Simulation summary

Pmn21 WTe2(001) on P63mc GaN(10-10) by r2SCAN+rVV10 (remark: this method failed a lab check: work of separation) → ideal work of separation (W$_{sep}$) 0.433 J m⁻²
Mg3Au on amorphous Al2O3 by r2SCAN with HSE06 band edges (remark: a learned potential made the glass; doubtful) → p-SBH 4.93 eV